Within DD-r²SCANH with spin-orbit coupling, monoclinic aluminum antimonate [P2/c] is found to have a calculated band-gap energy of 5.74 eV.

Within HSE06, CeTh2O6 [P-3m1] is found to have a calculated minimum vertical gap between the valence and conduction bands of 3.65 eV.

Li2IBr [R-3m] was studied in r²SCAN+D4, where its net magnetic moment μ equals 0.00 μB per atom.

Within r²SCAN+rVV10, cubic cesium thallium thorium chloride (CsTlThCl₆) [F4̄3m] is found to have a calculated band-gap energy of 4.66 eV.

Within r2SCAN, tetragonal chromium germanide (CrGe₂) [I4/mmm] is found to have a ΔHf of 0.21 eV atom⁻¹.

NaSnP [P63mc] was studied in r2SCAN, where its energy above the lowest-energy combination of other phases equals -45 meV atom⁻¹.

monoclinic Cs₂NaSc₃Hf₂S₁₀ [Cm] was studied in r²SCAN+rVV10 (remark: without LO-TO splitting), where its ω_max(Γ) equals 346 cm-1.

orthorhombic sodium germanate [Cmc2₁] was studied in r2SCAN, where its total (electronic + ionic) dielectric constant equals 5.7.

Within HSE06, hexagonal potassium strontium phosphide (K₂SrP₆) [P6/mmm] is found to have a calculated minimum vertical gap between the valence and conduction bands of 1.64 eV.

Within r2SCAN, rhombohedral magnesium cadmium oxide (Mg₂Cd₃O) [R3̄m] (spin-restricted) is found to have a mean atomic volume of 17.3 Å³/atom.

Li6MoN4 [P42/nmc] was studied in r2SCAN, where its ΔHf equals -0.86 eV atom⁻¹.

Within HSE06, triclinic LiPHF₅ [P1̄] is found to have a calculated minimum vertical gap between the valence and conduction bands of 9.94 eV.

monoclinic ordered Hg₀.₂₅Cd₀.₇₅Se [C2/m] was studied in r²SCAN, of the electrons alone, at long wavelengths, where its n_max − n_min equals 0.672 and its refractive index (RI) equals 2.791.

1T-Ta2CS2 [P-3m1] was studied in anisotropic Eliashberg theory in PBEsol, where its Tc (aniso. Eliashberg) equals 1.4 K.

Li15Cu8Sn6 [P-3] was studied in r2SCAN, where its color coordinate difference a* − b* equals -29.

cubic BaSn(BO₃)₂ [Pa3̄] was studied in r²SCAN+rVV10, where its calculated density equals 5.31 g/cm3 and its cohesion energy equals 6.11 eV atom⁻¹.